Crystal & Case & Theory & Remark & n-type Schottky barrier with polarisation pointing away from the interface [eV] & Electron SBH at the interface on the head side of the polarization vector [eV] & Schottky barrier for holes Φ_Bp (P away from the contact) [eV] & p-type SBH (polarization into the interface) [eV] \\
\hline
Pca2_1 Hf0.5Zr0.5O2(001) ferroelectric capacitor with RuAl(110) top and bottom electrodes in short circuit & 8 cation planes thick, ordered alloy, CsCl-type RuAl strained to fit the film, abrupt single-domain model, polarization counted from cubic fluorite, with 1/2 O removed and 1/2 N added for each outermost cation at its top interface, polarized away from the top interface & PBEsol on r²SCAN+rVV10 geometries & the same calculation in HSE06 missed its lab check & 1.40 & 1.42 & 2.64 & 2.62 \\
wurtzite Al0.86Sc0.14N(0001) capacitor with short-circuited Ta(111) electrodes & 8 cation layers, cation-ordered alloy with the minority species in zigzag chains, body-centered cubic Ta strained into lattice match with the film, sharp-interface monodomain model & PBEsol with a finer k-mesh on r²SCAN+rVV10 geometries & the same calculation in HSE06 missed its lab check; an electrode reconstructed & 1.38 & 1.29 & 1.87 & 1.96 \\
a shorted capacitor of polar (Pca21) Hf0.5Zr0.5O2 (001) between Ti-ended TiN(111) electrodes & 8 cation planes thick, ordered alloy, rock-salt TiN strained to fit the film, abrupt single-domain model, polarization counted from cubic fluorite, with W in place of all the outermost cations and 1 O added for each outermost cation at its top interface, polarized away from the top interface & spin-polarized r²SCAN+rVV10 on geometries relaxed without spin & the same calculation in HSE06 missed its lab check; the film became distorted at an interface & 2.24 & 0.35 & 2.35 & 4.24 \\
a shorted capacitor of polar (Pca21) ZrO2 (001) between Ti-ended TiN(111) electrodes & 8 cation planes thick, rock-salt TiN strained to fit the film, abrupt single-domain model, polarization counted from cubic fluorite, with 1/2 O removed for each outermost cation at its top interface, polarized away from the top interface & r²SCAN+rVV10 & the same calculation in HSE06 missed its lab check & 0.83 & 0.60 & 3.61 & 3.85 \\